With PBEsol, we obtain for the (001) surface of Ba2CuO3 in Immm (13.0 Å film) a mean nearest-neighbour distance of 2.181 angstrom, an extent of the slab's atomic coordinates along the surface normal of 10.29 angstrom and a shortest interatomic distance of 1.890 angstrom.
Calculations on a sheet of I-Cu2WS4 in I-42m (1 layer) with r2SCAN+D3(BJ) yield a mean nearest-neighbour distance of 2.253 angstrom, an out-of-plane distance between the outermost atoms of 2.586 angstrom and an a-axis length of 5.393 angstrom.
Calculations on the CoNiGeSi (100) surface in P21, #4 (film thickness 4.6 Å) with PBE yield a mean nearest-neighbour distance of 2.360 angstrom, an extent of the slab's atomic coordinates along the surface normal of 3.142 angstrom and a shortest interatomic distance of 2.302 angstrom.
Calculations on the In2AlSb3 (11-20) surface in P3m1, #156 (film thickness 4.5 Å) with PBEsol yield a mean nearest-neighbour distance of 2.710 angstrom, an extent of the slab's atomic coordinates along the surface normal of 3.038 angstrom and a shortest interatomic distance of 2.627 angstrom.